DFT results

Formula; Symmetry; Theory; Result
PrRuSi; P4/nmm, no. 129; DFT-PBEsol; "shear modulus G 50 GPa; Young's modulus E 125 GPa"
Se2S6; Fddd, no. 70; r²SCAN+rVV10; atomic volume 26.3 Å3/atom
CsPd2Ti4Te8; R-3m, no. 166; r²SCAN+rVV10; formation enthalpy -0.79 eV/atom
NaTl4Nb3O14; R-3m, no. 166; DFT-r2SCAN; "shear modulus G 69 GPa; Young's modulus E 180 GPa"